Computed values

DD-RSH-CAM predicts that a N-for-Se substitution (N(Se)) in Zn₃MgSe₄ [P-43m] (atomically ordered alloy) (remark: a lower state may be missing; a charge may not be stable; this method missed its lab check) has a (+/0) CTL above the VBM of 0.32 eV and a (+/0) CTL below the CBM of 3.05 eV.
harmonic transition-state theory on optB88-vdW//rev-vdW-DF2 gives the reaction Hf(NH3)Cp2Cl* → Hf(HCl)(NH2)Cp2* on Hf/N-terminated HfN(100) (remark: the same calculation in rev-vdW-DF2 missed its lab check on barriers; only an estimate, as no saddle converged; a reactant or product has no intact minimum) a decadic logarithm of the forward rate coefficient in s⁻¹ at 200 °C of -8.1, a decadic logarithm of the forward rate coefficient in s⁻¹ at 300 °C of -4.2 and a decadic logarithm of the forward rate coefficient in s⁻¹ at 400 °C of -1.5.
GGA-PBEsol gives H diffusion along the coincidence interface of Mo(110) with Si-terminated 3C-SiC(111) (domain-matched at 6:5 surface unit cells, 19.5° twist, SiC carrying strains of 2.3% and 0.2%) (remark: the same calculation in r2SCAN missed its lab check; an idealized interface) a ΔE_seg (reference: most stable solute site in bulk Mo, negative = segregation favored) of -0.80 eV.
r²SCAN gives the P-H pair (P(Si)–Hᵢ) in HfSiO₄ [I4₁/amd] (in the q = -2 charge state) (remark: such values missed their lab check) an O 1s XPS binding energy shift from the pristine host (initial-state approximation, one atom 1.4 Å away from the defect center) of -0.06 eV, an initial-state ΔE_B(O 1s), defective minus perfect crystal, for a single atom 2.0 Å from the defect centre (lower signed value of 2 site types there) of -0.08 eV, an initial-state chemical shift of the oxygen 1s binding energy, referenced to the perfect lattice, for the atom with the higher value of 2 distinct kinds lying 2.0 Å from the centre of the defect of 0.06 eV, an O 1s XPS binding energy shift from the pristine host (initial-state approximation, one atom 2.3 Å away from the defect center) of -1.25 eV, an O 1s XPS binding energy shift from the pristine host (initial-state approximation, one atom 2.5 Å away from the defect center) of -1.27 eV and an O 1s XPS binding energy shift from the pristine host (initial-state approximation, one atom 2.7 Å away from the defect center) of -1.13 eV.
PBEsol on r2SCAN geometries gives the recoil ejection of MgF4 from the surface of initially bare MgO(100), with O replaced by 2 F at 2.8 per nm² (kick along the outward normal to the group MgF4 as a whole with ligands that it shared with its neighbours, which has 4 F-Mg bonds to the surface and whose Mg is outermost, 1.41 nm² cell at 0 K) (remark: not checked against measurements) an energy to remove a neutral MgF₄ fragment to infinity without any relaxation of 15.31 eV.
PBE0-D3(BJ)/SMD//B3LYP-D4 gives the aqueous cleavage of the Hf-N bond of Hf(OH)3-NHHf(OH)3 (a cluster model of the oxidised surface of a nitride of Hf) by HF2⁻ (3 further explicit waters, etchant at 1 mol/L, a path on which the metal first binds the new group) (remark: this method missed its lab check; includes the metal's uptake of water; the metal may hold too few waters; forms with a further bridge, which can be much lower, were left out) a ΔG(INT1) at 25 °C relative to separated reactants (scissile bond intact, incoming non-water ligand coordinated to the metal) of -169.9 kJ/mol, a G_rel(TS2) at 25 °C (Hf–F bond making, isolated reactants = 0) of -137.3 kJ/mol, a Gibbs free energy of the second intermediate (bond intact, new non-water ligand on the metal) relative to the separated reactants at 25 °C of -210.0 kJ/mol and a product-complex free energy at 25 °C, referenced to the free reactants of -263.2 kJ/mol.
harmonic transition-state theory on r2SCAN+rVV10//rev-vdW-DF2 gives the reaction Ir(CH2CHCH2)3* → Ir(CH2CHCH2)2(CH2CCH2)* + H* on Ir(111) precovered with 7.4 O per nm² (1.61 nm² cell) (remark: the same calculation in rev-vdW-DF2 missed its lab check on clean surfaces' barriers; the barrier may be far too high, as the path may not begin at the reactant's lowest pose; may be too fast, as any rise to the separated fragments isn't counted) a decadic logarithm of the forward rate coefficient in s⁻¹ at 200 °C of 8.0, a decadic logarithm of the forward rate coefficient in s⁻¹ at 300 °C of 8.9 and a decadic logarithm of the forward rate coefficient in s⁻¹ at 400 °C of 9.6.
B2GP-PLYP-D3(BJ)//ωB97X-D3(BJ) gives gas-phase Sc(propan-2-yl)Cl₂ → ScCl₂ + propan-2-yl (remark: not checked against measurements) a BDE at 0 K of 2.84 eV.
DLPNO-CCSD(T)/CBS//B3LYP-D4 plus ωB97M-V/SMD solvation gives the cleavage of the Si–Si bond in the Si cluster model SiH(SiH₃)₂-SiH₃ by aqueous OH⁻ (4 additional explicit water molecules, 1 M etchant, associative mechanism) (remark: this method missed its lab check; the change with temperature is unreliable) a log10 of the pseudo-first-order Eyring rate constant per bond in s⁻¹ at 80 °C and 1 mol/L etchant of 1.7.
RPBE on rescaled rev-vdW-DF2 geometries predicts that a substitutional Co atom in the top layer of Cu(100) (remark: the same calculation in rev-vdW-DF2 missed its lab check on pure metals) has a Co-for-Cu replacement energy (reference states: ferromagnetic solid for Co, elemental solid for Cu) of 0.93 eV.
LAK on r2SCAN geometries gives a Zn atom (bonded to 4 O; 2.60 Å from the defect) at interstitial H (charge +1; as a hydroxyl; nearest metals Zn at 2.4 Å, Zn at 2.6 Å, In at 2.7 Å, In at 2.9 Å and In at 2.9 Å) in amorphous oxide of In and Zn in the atomic ratio 2:1 (remark: such values missed their lab check; a learned potential made the glass; the sign means little, as η is near 1) a zinc-67 quadrupolar coupling C_Q of 27.8 MHz.
r2SCAN+rVV10 gives a wurtzite-phase Al₀.₆₇Sc₀.₃₃N(0001) layer between two platinum (111) contacts held at the same potential (8 cation planes thick, ordered alloy with zigzag chains of the rarer cation, fcc Pt strained to fit the film, abrupt single-domain model, with W in place of the metal of the electrode's first plane at its top interface, polarized toward the top interface, planes counted from the interface that the polarization points away from) (remark: not checked against measurements; an electrode reconstructed) a DOS at the Fermi level in cation layer 7 of 0.0072 per eV per cation and a DOS at the Fermi level in cation layer 8 of 0.034 per eV per cation.
r2SCAN+rVV10 predicts that orthorhombic antipolar Hf₀.₅Zr₀.₅O₂ (space group No. 61, Pbca) containing zinc on 3.12% of its cation sites and charge-balancing oxygen vacancies on 1.56% of its O sites (lattice-matched to the polar phase's (001) plane under 0% biaxial strain, own minimum-energy orientation, cation disorder from a single Zr₁₆Hf₁₅ZnO₆₃ SQS) has a unit-cell volume per cation site of 33.45 Å³ and an in-plane film stress, averaged over the two in-plane directions (tensile > 0) of 1.7 GPa.
r2SCAN on r2SCAN+rVV10 geometries gives the reaction Ge-Ge + H2 → Ge-H + H-Ge of one molecule with one Ge-Ge bond in GeSe glass (selected typical bond: 2.72 Å, target Ge coordination: 2 Se and 1 Ge, leaving Ge coordination: 2 Se and 2 Ge, angles to the bond at the leaving atom: 114°, 115°, 127°) (remark: the same calculation in r2SCAN+rVV10 missed its lab check on reaction energies; a learned potential made the glass) an energy of reaction from the separated gas molecule and glass, negative when energetically favored of 0.61 eV.
GGA-PBEsol gives V(Ta)-mediated Pt(Ta) diffusion in θ-TaN [P-6m2] (path: the lowest for long-range travel within one plane) (remark: not checked against measurements) an activation barrier for hopping of 3.56 eV, a volume of migration, defined as +∂E_m/∂p of 2.7 Å³, a strain derivative of the migration barrier for biaxial strain in the (001) plane (tensile positive) of -168 meV/%, a smallest signed change in migration barrier per unit tensile strain over all orientations, uniaxial stress along [100] of -103 meV/% and a maximum strain derivative of the migration barrier over orientations, uniaxial stress along [100] (tensile strain positive) of 28 meV/%.
HSE06 on r2SCAN geometries predicts that an O atom (neighbours In at 2.06 Å (which has 5 O), In at 2.07 Å (5 O), In at 2.14 Å (5 O); 1.8 Å from the defect) at an O vacancy with one H 3.2 Å away (charge 0; as H on metal; the missing O was bonded to 4 In; the metals nearest to the vacant site are In at 1.9 Å, In at 2.0 Å, In at 2.4 Å, In at 3.8 Å and In at 3.8 Å) in amorphous oxide of In and Ga in the atomic ratio 3:1 (remark: not checked against measurements; a learned potential made the glass; it may ionize in a larger cell; this form is never the stable one in HSE06) has a ¹⁷O isotropic hyperfine coupling constant of -52.7 MHz, a principal ¹⁷O HFCC (smallest in magnitude) of -46.3 MHz, a ¹⁷O hyperfine coupling A_yy (intermediate-magnitude principal value) of -46.8 MHz and a ¹⁷O HFC tensor principal value of greatest magnitude of -65.0 MHz.